Calculated properties

Sn₅O₆ (tin oxide) in P2₁/c, No. 14, uniaxially strained by +1.2% along [001] / rev-vdW-DF2 / mean electron effective mass: 0.67 electron masses